Calculated properties

rev-vdW-DF2 gives solid Lu(hmds)(C10H9)2 (C10H9 has SMILES Cc1cc2cccc[c-]2c1) (molecular crystal, space group P21/c, 4 formula units per primitive cell, hypothetical packing copied from the Gd analogue) a mean Lu-N bond length of 2.153 Å, a mean Lu-C bond length of 2.621 Å, a shortest intermolecular H-H contact of 2.06 Å, a shortest intermolecular C-H contact of 2.81 Å and a shortest intermolecular C-C contact of 3.43 Å.